When a neutral K-on-Rb antisite in Rb2KCu3As2 (R-3m) (32-atom cell, from the pure elements) is calculated with DFT-r2SCAN, the formation enthalpy is -0.14 eV. We ran BEEF-vdW on Cu5Al2 (R-3m) (remark: doubtful: it includes the strain energy of another functional's geometry) and found that its formation enthalpy is -0.04 eV atom⁻¹. When the S_N defect (next to 3 Mo and 3 V) in TiVMo2N4 (P-6m2) (1/16 substitution) is calculated with r2SCAN+SOC, the average DOS within approximately ±0.4 eV of the Fermi level is 0.395 states/eV per atom. We ran DFT-HSE06 on the Ca_Sc defect in ScInGe2O7 (C2) (1/4 substitution) and found that its ΔE_sub is 4.76 eV. We ran DFT-PBEsol on the (010) surface of Ga2AlBAs4 (Cm) (7.7 Å film) and found that its surface energy is 0.66 J m⁻². When the Ga_In defect in InAl2As3 (Cc) (1/8 substitution) is calculated with DFT-r2SCAN, the a-axis lattice constant is 7.092 Å, the b-axis lattice constant is 12.31 Å, the c is 7.090 Å, the mean distance between the dopant and its 4 nearest neighbours is 2.484 Å and the change in cell volume per atom is -0.876 %. When Hf5ScMn2Ru4 (I4/mmm) is calculated with vdW-DF2 (remark: doubtful: it includes the strain energy of another functional's geometry), the formation enthalpy is -0.53 eV atom⁻¹. We ran HISS on a nanosheet of ordered W0.5Mo0.5S1.5Se0.5 and found that its calculated widest band gap in the vicinity of the Fermi level is 2.293 eV and its calculated energy gap between occupied and unoccupied states is 2.293 eV. When Sr4Sn2SbP3 (Cm) is calculated with PET-OMat-S (machine-learned potential), the mean atomic volume is 29.9 Å3/atom. We ran DFT-HSE06 on the O_S defect in luzonite Cu3AsS4 (1/16 substitution) (remark: doubtful: it includes the strain energy of another functional's geometry) and found that its ΔE_sub is -0.65 eV. When the Ti_Ga defect in Ga2S2Te (I4_1md) (1/12 substitution) is calculated with r2SCAN+D3(BJ) (remark: doubtful), the calculated widest band gap in the vicinity of the Fermi level is 0.934 eV. When the P_Se defect (site 1 of 2) in Pd3Se4 (R-3m) (1/16 substitution) is calculated with HSE06+D3(BJ), the ΔE_sub is 0.77 eV. When CuAl3 (I4/mmm) is calculated with DFT-r2SCAN, the a-axis lattice constant is 3.887 Å and the c is 7.789 Å. When a (100) slab of Zr2N2O (I4/mmm) (6.0-Å-thick slab) is calculated with HLE16, the conduction band minimum below the vacuum level is 3.54 eV. We ran DFT-r2SCAN on a (110) slab of Ga2AlN3 (C222_1) (12.7-Å-thick slab) and found that its surface energy is 3.69 J m⁻². We ran HSE12s on a neutral Ru vacancy in SrLaRu2Si2 (P4mm) (24-atom cell) and found that its average DOS within approximately ±0.4 eV of the Fermi level is 0.543 states/eV per atom.